Mn2FeGa in Fm-3m, #225 by MACE-MPA-0 (machine-learned potential) => formation energy -0.07 eV per atom